First-principles data

crystal & case & theory & remark & E_seg vs. slab center (negative favors segregation) [eV per La] \\
\hline
vacuum-separated ZrO₂ (001) slab containing 6 cation layers and constructed from the monoclinic structure (space group P21/c) & 2×1 cell, bare, doped with 2 La for Zr and 1 O vacancy per 54 Å² cell, dopants in the outermost cation layer & LDA on r²SCAN+rVV10 geometries & the same calculation in r2SCAN+rVV10 missed its lab check; includes a lasting rearrangement of the host; the doped film is only metastable with the dopants in the middle & -1.097 \\